{"formula": "TiTaGeSi₃", "sg": "C222, #21", "case": "(010) in-plane biaxial strain of -4.5%, no out-of-plane cell relaxation", "xc": "LDA+SOC", "density of states within about 0.4 eV of the Fermi energy [states/eV per atom]": 0.278}
{"formula": "Tl₅Te₃", "sg": "I4/mcm, #140", "case": "(100) biaxial strain, ε = -1%", "xc": "DFT-PBEsol", "density of states within about 0.4 eV of the Fermi energy [states/eV per atom]": 0.309, "strain-induced change in total energy [meV per atom]": 1.193, "⟨σ∥⟩ (tension positive) [GPa]": -0.623}
{"formula": "Ti4FeS8", "sg": "F-43m", "xc": "DFT-PBEsol", "density of states within about 0.4 eV of the Fermi energy [states/eV per atom]": 0.656, "electron spin polarization in an energy window around EF [%]": -42.86, "maximum local spin moment [Bohr magnetons]": 2.713}
{"formula": "W₂CrS₆O₃", "sg": "Cmmm, #65", "xc": "DFT-PBEsol", "density of states within about 0.4 eV of the Fermi energy [states/eV per atom]": 0.416, "electron spin polarization in an energy window around EF [%]": 30.48}
{"formula": "SnSi2", "sg": "P3m1", "xc": "DFT-r2SCAN", "remark": "doubtful", "density of states within about 0.4 eV of the Fermi energy [states/eV per atom]": 0.120}
{"formula": "Si₂CGe", "sg": "P3m1, #156", "case": "(0001) biaxial strain, ε = -0.5%", "xc": "DFT (LDA)", "density of states within about 0.4 eV of the Fermi energy [states/eV per atom]": 0.238}
{"formula": "Li2WO3", "sg": "C2/c", "case": "on the lattice of Li2CrO3", "xc": "DFT-PBEsol", "density of states within about 0.4 eV of the Fermi energy [states/eV per atom]": 0.247}
{"formula": "W₂MoCrC₄", "sg": "Pmm2, #25", "case": "Pmm2 atomic arrangement with 67% mixed pairs", "xc": "DFT-r2SCAN", "density of states within about 0.4 eV of the Fermi energy [states/eV per atom]": 0.224, "relative energy vs. the Pmm2 ordering with 44% heteroatomic pairs [meV per atom]": -7.376}
{"formula": "LiNbSe₃", "sg": "C2/m, #12", "xc": "DFT-PBEsol", "density of states within about 0.4 eV of the Fermi energy [states/eV per atom]": 0.285}
{"formula": "TaHfW₂N₄", "sg": "Pmm2, #25", "case": "Pmm2 atomic arrangement with 67% mixed pairs", "xc": "DFT-PBEsol", "density of states within about 0.4 eV of the Fermi energy [states/eV per atom]": 0.247, "relative energy vs. the Pmm2 ordering with 44% heteroatomic pairs [meV per atom]": -21.83}
{"formula": "spinel Ni₃O₄", "case": "+2.4% shear, axes [001] and [110]", "xc": "DFT-PBE", "density of states within about 0.4 eV of the Fermi energy [states/eV per atom]": 0.619}
{"formula": "Co₂Pt₃Si₁₀", "sg": "I4/mmm, #139", "case": "external pressure of 3 GPa", "xc": "DFT-r2SCAN", "density of states within about 0.4 eV of the Fermi energy [states/eV per atom]": 0.158}